Compound	Theory	Log10 of the holes per cm³	Acceptor level [eV]	Supersaturation [eV]
4H-SiC, doped with 10^20.7 cm⁻³ Al, grown at 2200 °C with anion share 0.7	VASP (PBEsol with hybrid band edges)	18.22	0.354	0.305